When cubic Al<sub>2</sub>Ni (Fm-3m) (in the PdAl<sub>2</sub> lattice) is calculated with DFT (PBEsol), the compression modulus is 65 GPa.
When CaRh3Ge2 (P6/mmm) is calculated with PET-MAD-S 1.6 (machine-learned potential), the compression modulus is 144 GPa.
We ran DFT (PBEsol) on monoclinic In<sub>2</sub>Sc<sub>2</sub>P<sub>3</sub>F<sub>3</sub> (C2) (-3% [010] uniaxial strain) and found that its calculated VBM–CBM gap is 0.34 eV.
We ran DFT (PBEsol) on tetragonal HgNi<sub>2</sub>Sc<sub>3</sub> (P4/mmm) and found that its ΔE<sub>f</sub> is -0.51 eV per atom.